{"formula": "ordered WSe₀.₇₅S₀.₇₅Te₀.₅", "sg": "P1, No. 1", "xc": "DFT (LDA)", "remark": "doubtful: it includes the strain energy of another functional's geometry", "formation energy [eV per atom]": -0.61}
{"formula": "YIn₂GaO₆", "sg": "P6̄m2, No. 187", "xc": "CAM-B3LYP", "computed band gap [eV]": 6.13}
{"formula": "Zr2BiAsSe2", "sg": "Cm", "xc": "DFT (r2SCAN)", "highest zone-centre vibration of the computed cell [cm⁻¹]": 240.2, "energy of mixing from ZrAsSe and ZrBiSe in the Immm structure [meV/atom]": -15.60}
{"formula": "SrMgZrPt2", "sg": "I-4m2", "xc": "DFT (r2SCAN)", "volume [Å³ per atom]": 22.7}